DFT results

GGA-PBEsol gives CdHgSTe (11-20) (space group P3m1) (6.5 Å film) a surface energy of 0.20 J/m2.

r²SCAN gives CuPt-ordered In0.5Al0.5P (11-20) (space group R3m) (8.1 Å film) an ionization energy of 5.79 eV.

PBE+D3(BJ) predicts that a neutral W vacancy in 2H-WS2 (space group P63/mmc) (under +2.4% of biaxial strain in the (0001) plane, 24-atom cell) (remark: doubtful: the moment doesn't fit the electron count, so bands are partly filled on this k-mesh) has a computed gap between filled and empty levels of 0.000 eV.

PBE0@PBE predicts that a free-standing 2D crystal of LiO4I (space group I41/a) (1 layer) has an ionization energy of 10.21 eV.